First-principles data

β-Si3N4(0001) termination carrying 6.0 NH2 + 6.0 NH per nm², surface N atom (bonded to H and Si, and to Zr of the adsorbate; accepting an H bond from N; 0.1 Å above the adsorbate-free surface's top heavy atom) beside the adsorbed product of the step N-Zr(NMe2)3* + NH3 → N-Zr(NH2)(NMe2)2* + HNMe2 (earlier: Zr(NMe2)4 binds at N-H and loses NMe2 as HNMe2), coverage 0.67 per nm² by HSE06 ΔSCF on r²SCAN+rVV10 geometries (remark: its lab check passed, but had no case like this; the product may have lower forms) -> BE(N 1s) relative to E_vac of the surface prior to adsorption (single-line experimental calibration) 400.17 eV, N 1s relative binding energy (substrate line set to zero) -0.26 eV
clean Cu(111), N atom (bonded to 3 Cu of the surface) of adsorbed atomic N, coverage 1.14 per nm² by RPBE ΔSCF on r²SCAN+rVV10 geometries -> N 1s BE (vs. EF, one-point calibration to experiment) 395.77 eV
clean NiSi(010) (Pnma setting, b the shortest axis), N atom (bonded to 3 C and Al) of intact adsorbed AlH3(NMe3), coverage 0.89 per nm² by r²SCAN ΔSCF on r²SCAN+rVV10 geometries (remark: its lab check passed, but had no case like this; the thin slab distorts; the surface is metastable, as it has a lower form; at best metastable, as a reacted form is lower; the hole is probably overscreened in this small cell) -> N 1s BE (vs. EF, one-point calibration to experiment) 402.12 eV
hydroxylated monoclinic HfO2(-111) surface (2.3 terminal OH/nm², 2.3 bridging OH/nm²), N atom (in C4H13HfN2; bonded to 2 C and Hf, and to Hf of the surface) of the adsorbed product of the step O-Hf(NMe2)3* → O-HfH(NMe2)2* + MeN=CH2 (earlier: Hf(NMe2)4 binds at O-H and loses NMe2 as HNMe2), coverage 0.76 per nm² by HSE06 ΔSCF on r²SCAN+rVV10 geometries (remark: its lab check passed, but had no case like this; the product may have lower forms) -> BE(N 1s) relative to E_vac of the surface prior to adsorption (single-line experimental calibration) 403.21 eV
bare AlN (10-10) substrate, surface N atom (bonded to 3 Al, and to Hf of the adsorbate; level with the adsorbate-free surface's top heavy atom) beside the adsorbed product of the step Hf(NMe2)4 → Hf(NMe2)3* + NMe2*, coverage 1.08 per nm² by PBEsol ΔSCF on r²SCAN+rVV10 geometries (remark: its lab check passed, but had no case like this; the product may have lower forms) -> BE(N 1s) relative to E_vac of the surface prior to adsorption (single-line experimental calibration) 401.15 eV, N 1s relative binding energy (substrate line set to zero) -0.21 eV
clean Ru(0001), N atom (in N2; bonded to N) of reacted N2O (split into N2 (on Ru) and O (on Ru)), coverage 0.99 per nm² by PBEsol ΔSCF on r²SCAN+rVV10 geometries (remark: other products may be lower) -> N 1s BE (vs. EF, one-point calibration to experiment) 398.69 eV
α-cristobalite SiO2(101) slab with single (Q3) silanols at a coverage of 4.9 nm⁻², N atom (in C11H24N3Zr; bonded to 2 C and Zr; accepting an H bond from O; one of 2 alike) of reacted ZrCp(NMe2)3 (turned into C11H24N3Zr (with H from the slab, on O)), coverage 0.61 per nm² by r²SCAN ΔSCF on r²SCAN+rVV10 geometries (remark: its lab check passed, but had no case like this; other products may be lower) -> BE(N 1s) relative to E_vac of the surface prior to adsorption (single-line experimental calibration) 403.05 eV
metal-insulator-metal stack (monoclinic HfO2(001), TaN(001) electrodes), N atom (bonded to 1 Hf at 2.20 Å and 5 Ta at 2.25 to 2.40 Å; in the electrode's outer plane) in a stack by r²SCAN ΔSCF (remark: atoms' shifts narrowly missed their lab check; one small model of the interface; the stack has a lower, rebuilt form) -> N 1s BE (vs. EF, calibrated to one measured line) 397.96 eV, N 1s core-level shift relative to the mean binding energy inside the electrode 0.26 eV
hydroxylated α-Al2O3 (0001) facet with bridge-bonded OH at a surface concentration of 15.3/nm², N atom (in C4H12NSi; bonded to H, C and Si; accepting an H bond from O) of the adsorbed product of the step O-H* + SiH2(NHtBu)2 → O-SiH2(NHtBu)* + tBuNH2, coverage 0.73 per nm² by HSE06 ΔSCF on r²SCAN+rVV10 geometries (remark: its lab check passed, but had no case like this; the product may have lower forms) -> BE(N 1s) relative to E_vac of the surface prior to adsorption (single-line experimental calibration) 402.69 eV
clean Mo(110), N atom (bonded to H, C and N, and to Mo of the surface) of intact adsorbed benzotriazole, coverage 0.89 per nm² by r²SCAN ΔSCF on r²SCAN+rVV10 geometries (remark: its lab check passed, but had no case like this) -> N 1s BE (vs. EF, one-point calibration to experiment) 400.55 eV
bare TiN (100) substrate, N atom (bonded to 2 C, and to Ti of the surface) of intact adsorbed imidazole, coverage 0.86 per nm² by PBEsol ΔSCF on r²SCAN+rVV10 geometries (remark: its lab check passed, but had no case like this; the hole is probably overscreened in this small cell) -> N 1s BE (vs. EF, one-point calibration to experiment) 399.99 eV, N 1s relative binding energy (substrate line set to zero) 2.55 eV
clean β-Mo2N(001) surface, surface N atom (bonded to 6 Mo; 2.3 Å below the surface's top heavy atom; one of 8 alike) by r²SCAN ΔSCF on r²SCAN+rVV10 geometries (remark: its lab check passed, but had no case like this) -> N 1s BE (vs. EF, one-point calibration to experiment) 398.23 eV, N 1s relative binding energy (substrate line set to zero) 0.21 eV, initial-state N 1s chemical shift referenced to the substrate signal 0.17 eV, relaxation contribution to the N 1s chemical shift with respect to the substrate peak 0.04 eV